DFT results

Within r2SCAN+SOC, HfPtPd2Te8 [P3m1] is found to have a DOS near E_F (about ±0.4 eV) of 0.394 states/eV per atom.